Simulation summary

According to RPBE on r²SCAN geometries, a recoiling O atom in indium gallium zinc oxide InGaZnO4 (layered, Ga/Zn-ordered structure, axes b < a < c, bonded to 3 In and 1 Zn, 182-atom cell at 0 K, kicked along [-0.74 1 -0.52], 51° from pointing at a bonded neighbour, on a line that passes 0.7 Å from the Ga atom 3.8 Å ahead, one trajectory after a recoil of 17.2 eV) (remark: not checked against measurements; may depend on the k-points and the cell's size) has a stored energy of the relaxed damage of 5.47 eV.